DFT results

Formula; Symmetry; Case; Theory; Result
LiAgSc2S4; I-4; -; TASK; theoretical minimum direct band gap 3.274 eV
Ge3In2S6; R3m; cell parameters taken from Ge3Bi2S6; rVV10; electronic density of states near the Fermi level (within about 0.4 eV) 0.217 states/eV per atom
BiPO4; Cmcm; at 8 GPa; DFT (r2SCAN); "longest O–neighbour distance in the first coordination sphere 1.536 Å; volume strain εV -7.270 %"
eta-manganese(II) nitride; -; uniaxially strained by -1.6% along [001]; DFT-PBEsol; net magnetic moment μ 0.0 μ_B/atom